La2NSeF (space group C2/m), (110) surface, 7.6 Å film | DFT-LDA (remark: doubtful: it includes the strain energy of another functional's geometry) | surface energy per unit area 1.23 J m⁻²
La2Nb2O5S2 (space group I4/mmm), neutral B interstitial, 33-atom cell | HSE06 hybrid DFT | D(E) averaged from about 0.4 eV below to about 0.4 eV above E$_F$ 0.058 states/eV per atom
Ba3Y2O6 (space group I4/mmm), (101) surface, 4.3 Å film | DFT (PBEsol) | surface energy per unit area 0.63 J m⁻²
Mo$_3$VTeSSe$_6$ (space group No. 6) | r2SCAN meta-GGA (remark: doubtful: it includes the strain energy of another functional's geometry) | alloy formation enthalpy from the Pm parent compounds Mo$_3$VS$_2$Se$_6$ and Mo$_3$VTe$_2$Se$_6$ -8.593 meV per atom
IrCo$_2$Pt (space group No. 129), (1 0 0) surface plane, d$_{slab}$ = 3.7 Å | PBEsol+SOC | D(E) averaged from about 0.2 eV below to about 0.2 eV above E$_F$ 1.612 states/eV per atom | max. atomic spin moment m$_s$ 1.891 Bohr magnetons | maximum on-site orbital magnetic moment (absolute value) 0.095 Bohr magnetons
1T-CrTe$_2$ (space group No. 164), 2D form, 2 layers thick | DFT-LDA | E$_{vac}$ − E$_F$ 5.27 eV
TiSn2S2Se4 (space group C2/m) | rev-vdW-DF2 | D(E) averaged from about 0.4 eV below to about 0.4 eV above E$_F$ 0.282 states/eV per atom
MgP$_2$H$_{10}$O$_{10}$ (space group No. 2), $\mathrm{Te_{P}}$ center, on 1 of 4 sublattice sites | r2SCAN meta-GGA | total spin magnetic moment of the cell 1 Bohr magnetons | max. atomic spin moment m$_s$ 0.189 Bohr magnetons
GaS (space group No. 166), $\mathrm{Zn_{S}}$ center, on 1 of 14 sublattice sites | r2SCAN meta-GGA (remark: doubtful: it includes the strain energy of another functional's geometry) | substitutional energy 4.38 eV
B2 FeSi, $\mathrm{Ta_{Fe}}$ center, on 1 of 16 sublattice sites | DFT (PBEsol) | substitutional energy 3.17 eV
Ti2RuB2 (space group P4/mbm), neutral Ti vacancy, 30-atom cell, from the pure elements | SevenNet-l3i5 (machine-learned potential) | formation energy E$_f$ 4.10 eV
CaCuO2 (space group P4/mmm) | DFT (PBEsol) | D(E) averaged from about 0.4 eV below to about 0.4 eV above E$_F$ 0.192 states/eV per atom | Voigt–Reuss–Hill shear modulus 70.87 GPa | VRH Young's modulus 180.8 GPa | C$_{11}$ 329.3 GPa | C$_{12}$ 159.9 GPa | C$_{13}$ 33.81 GPa
ZrPbO$_4$ (space group No. 109), (1 1 0) surface plane, d$_{slab}$ = 7.4 Å | HSE06 hybrid DFT | calculated bandgap 2.67 eV
Sr$_3$PdSn$_3$Bi$_2$ (space group No. 189) | DFT (PBEsol) | formation enthalpy -0.70 eV/atom
Zr$_5$Te$_4$ (space group No. 87), (0 0 1) surface plane, d$_{slab}$ = 3.8 Å | HISS | E$_{vac}$ − E$_{VBM}$ 3.62 eV
Hf2Ti2VSe10, As substituting for Se (next to 1 Hf and 2 Ti) in a sheet, 10% As | DFT (PBEsol) | a-axis lattice constant 3.507 Å | unit cell dimension b 30.18 Å | distance between the outermost atomic planes 3.469 Å | mean dopant–neighbour distance over the 3 closest atoms 2.628 Å | relative variation of the area per atom -1.774 %
TaWS$_4$ (space group No. 160), neutral $\mathrm{Ta_{W}}$ center, 24-site supercell | r2SCAN+D3(BJ) | D(E) averaged from about 0.4 eV below to about 0.4 eV above E$_F$ 0.430 states/eV per atom
WIr3 (space group Pm-3m), (111) surface, 8.9 Å film | r2SCAN meta-GGA | D(E) averaged from about 0.2 eV below to about 0.2 eV above E$_F$ 0.616 states/eV per atom
RbLiH$_2$Br$_2$Cl$_2$ (space group No. 5) | PET-MAD-S 1.6 (machine-learned potential) | volume 25.5 Å³/atom
MoMn2Al (space group P4/mmm), (110) surface, 6.2 Å film | vdW-DF-C09 (remark: doubtful) | calculated bandgap 0.00 eV
Pt$_6$Ni$_5$Al (space group No. 12) | DFT (PBEsol) | D(E) averaged from about 0.4 eV below to about 0.4 eV above E$_F$ 1.319 states/eV per atom | spin polarization near the Fermi level -31.38 % | Voigt–Reuss–Hill shear modulus 97.07 GPa | VRH Young's modulus 257.0 GPa | max. atomic spin moment m$_s$ 0.623 Bohr magnetons | Poisson's ratio (Voigt–Reuss–Hill average) 0.324
AsSCl (space group P3m1) | TASK | electron effective mass m* 0.68 m_0
ZnIn$_4$P$_4$S (space group No. 160), (11$\bar{2}$0) surface plane, d$_{slab}$ = 6.2 Å | HSE12s | calculated bandgap 1.26 eV
BaMgLa2O5 (space group Immm), K substituting for Ba, 1 in 5 | PET-OMAD-S (machine-learned potential) | substitutional energy 2.55 eV
Nb$_2$Ga$_3$Al$_3$ (space group No. 115), neutral $\mathrm{Ga_{Nb}}$ center, 32-site supercell | DFT-LDA | calculated E$_{LUMO}$ − E$_{HOMO}$ 0.000 eV
Ta3MoN4 (space group P2/m), (110) surface, 7.5 Å film | HISS | calculated bandgap 0.00 eV
MnCu$_4$ZnAl$_2$ (space group No. 123), neutral $\mathrm{Al_{Mn}}$ center, 32-site supercell | r2SCAN meta-GGA | D(E) averaged from about 0.4 eV below to about 0.4 eV above E$_F$ 0.300 states/eV per atom | spin polarization near the Fermi level -21.94 % | total spin magnetic moment of the cell 10.96 Bohr magnetons | max. atomic spin moment m$_s$ 3.634 Bohr magnetons
GeSi$_{13}$ (space group No. 8), $\mathrm{Ga_{Si}}$ center (site 7 of 7), on 1 of 65 sublattice sites | r2SCAN meta-GGA (remark: doubtful) | substitutional energy 0.44 eV
Ga$_5$Al$_3$N$_5$P$_3$ (space group No. 156), $\mathrm{In_{Ga}}$ center (site 4 of 5), on 1 of 15 sublattice sites | vdW-DF3-opt2 (remark: doubtful: it includes the strain energy of another functional's geometry) | substitutional energy 1.69 eV
TiHfCN (space group No. 123) | r2SCAN+rVV10 | D(E) averaged from about 0.2 eV below to about 0.2 eV above E$_F$ 0.276 states/eV per atom | mean magnitude of the group velocity on the Fermi surface 7.120 10⁵ m/s
La2YSn (space group P4/mmm), neutral Y-on-Sn antisite, 32-atom cell | r2SCAN meta-GGA | average outward displacement of the defect's nearest neighbors 0.053 Å | maximum host-atom displacement 0.122 Å
MnRuFeAl (space group R3m), neutral Mn vacancy, 32-atom cell, from the pure elements | MACE-MPA-0 (machine-learned potential) (remark: doubtful) | formation energy E$_f$ 2.37 eV